At the r2SCAN level, Hg4S3Se (P3m1) (remark: doubtful) shows a nearest-neighbor distance averaged over all atoms of 2.586 angstrom and a c of 13.88 angstrom.